Computed values

compound	symmetry	system	theory	result
Ti3Pd	Pm-3n	Hg substituting for Pd, 1 in 8	PET-MAD-S 1.6 (machine-learned potential)	substitution energy 0.99 eV
PdNb2S2Se4	C2/m	two-dimensional structure, 1 layer	optB88-vdW	density of states within about 0.2 eV of the Fermi energy 0.186 states/eV per atom
A15 Ti3Ir	-	substitutional Sb on the Ti site, 1 in 24	DFT (r2SCAN)	lattice parameter along the a axis 5.009 Å; average of the 14 shortest interatomic distances from the doping site 2.950 Å; relative change in volume per atom 0.766 %
(100)-oriented Co3Ag2Al surface	C2/m	8.1 Å film	DFT-PBEsol	vacuum work function 4.37 eV